Ag2Hf (space group P4/nmm) by HISS → polycrystalline shear modulus in the Voigt-Reuss-Hill approximation 44.48 GPa, E_VRH 116.2 GPa, c11 165.2 GPa, c12 53.13 GPa, c13 86.28 GPa, c33 117.0 GPa
Mg2Cd2Zn2SO5 (space group C2) by GGA-PBEsol (remark: without LO-TO splitting) → highest Γ-point phonon frequency 512 cm⁻¹
Al4PAs2Sb (space group P-42m), uniaxial [110] strain of -1.2% by DSH → theoretical smallest direct gap 1.286 eV
CrNbN (space group P4/nmm), uniaxial [001] strain of +2% by MACE-MPA-0 (machine-learned potential) (remark: without LO-TO splitting) → highest Γ-point phonon frequency 533 cm⁻¹
PdCu2Ti3 (space group P4/mmm) by r2SCAN meta-GGA → ρ0 × λ (∥ c) 10.05 10⁻¹⁶ Ω m²
TlKGeCl6 (space group F-43m) by PET-OMat-S (machine-learned potential) → polycrystalline longitudinal sound velocity 2.233 km/s, polycrystalline shear wave velocity 1.163 km/s, θD from the mean sound velocity 127.3 K
Al3NiNb2 (space group R-3m) by r2SCAN meta-GGA (remark: without LO-TO splitting) → highest Γ-point phonon frequency 541 cm⁻¹
MgNa2Cl4 (space group Cmmm) by WC → V/N 24 Å3/atom
Al2CuPtTi2 (space group P-6m2) by HSEsol+SOC → electronic density of states near the Fermi level (within about 0.2 eV) 0.560 states/eV per atom
MgLiP (space group R-3m) by PET-OMAD-S (machine-learned potential) → softest optical mode frequency at q = 0 (negative if unstable) 140.3 cm⁻¹
Al4PAsSb2 (space group R3m) by HSE06 hybrid DFT → V/N 25 Å3/atom
Cd3ZnTe3S (space group Cm) by MS1 → me* 0.09 m₀